Simulation summary

| compound | symmetry | case | theory | remark | formation energy E_f [eV] |
|---|---|---|---|---|---|
| AlIn5N6 | P3m1 | neutral V_N (site 6 of 6), 36-atom supercell, elemental reference states | PBEsol | - | 2.17 |
| WSSe | Pm | neutral V_S (site 4 of 4), 24-atom supercell, elemental reference states | optB88-vdW | doubtful: it includes the strain energy of another functional's geometry | 3.49 |
| Ag | C2/m | neutral V_Ag (site 2 of 2), 27-atom supercell, elemental reference states | LAK | doubtful: it includes the strain energy of another functional's geometry | 0.22 |
| 2H-MoS2 | P63/mmc | neutral Mo vacancy, 24-atom cell, Mo-rich | PBE+D3(BJ) | - | 6.94 |